compound; symmetry; functional; result
orthorhombic HfNi5Pt6; Cmmm; r²SCAN; "states at Fermi level with spin-orbit coupling 0.88 per eV per atom; cohesive energy with spin-orbit coupling 5.36 eV/atom"
BaLaSb2S6; P21/c; HSE; computed band gap 1.8 eV